DFT results

We ran r2SCAN meta-GGA on MgSbSe2I in C2/m, monoclinic (+0.8% uniaxial strain along [100]) and found that its ΔE vs. the undeformed cell is 0.219 meV atom⁻¹ and its uniaxial stress (+ tensile, − compressive) is 0.305 GPa.
When CoNiCu in I4mm, tetragonal is calculated with HSE06 hybrid DFT, the DOS within ~0.2 eV of EF is 0.325 states/eV per atom, the spin polarization near EF is -35.92 % and the maximum spin magnetic moment on a single atom is 2.247 μ_B.
When gurimite (barium orthovanadate) (at 4 GPa) is calculated with r2SCAN meta-GGA, the lowest optical-branch frequency at the BZ center (negative for an imaginary mode) is 48.81 1/cm, the mean high-frequency relative permittivity is 3.783, the direction-averaged n(0) is 1.945 and the optical anisotropy Δn (ne − no) is 0.013.
When Al2Se3 in Imm2 is calculated with HSE06 hybrid DFT, the calculated direct band gap is 2.492 eV. Experiment gives Al2Se3 (wurtzite, P63mc) a band gap of 3.1 eV (298 K).
When La6Sb3Se2S in C2/m, monoclinic (+1.5% uniaxial strain along [010]) is calculated with r2SCAN meta-GGA, the DOS within ~0.4 eV of EF is 0.463 states/eV per atom, the ΔE vs. the undeformed cell is 3.146 meV atom⁻¹ and the uniaxial stress (+ tensile, − compressive) is 2.044 GPa.
When Rh2In3 in P-3m1, trigonal (at 16 GPa) is calculated with r2SCAN meta-GGA, the DOS within ~0.2 eV of EF is 0.553 states/eV per atom.
When MgZr3N in Pmmm, orthorhombic (-2.4% uniaxial strain along [100]) is calculated with DFT-LDA, the DOS within ~0.2 eV of EF is 0.669 states/eV per atom.
When La3LuAu4O4 in I4mm, tetragonal is calculated with r2SCAN meta-GGA, the D_calc is 10.15 g/cm³, the average nearest-neighbour interatomic distance is 2.518 Å, the a is 5.633 Å, the length of lattice vector c is 14.89 Å and the mean Au-site bond distance (CN = 5) is 3.086 Å.
When Fr2CuF5 in P4/mmm, tetragonal is calculated with HSE06 hybrid DFT, the ΔEf is -2.21 eV atom⁻¹.
We ran rVV10 on PbAtI in Cm, monoclinic and found that its calculated Eg is 1.62 eV.
When full-Heusler TiRu2Ge is calculated with r2SCAN meta-GGA, the ΔEf is -0.77 eV atom⁻¹.
When Fe2Pd4CuPt in Cmmm, orthorhombic (at 16 GPa) is calculated with EAM (force field), the lowest optical-branch frequency at the BZ center (negative for an imaginary mode) is 57.10 1/cm.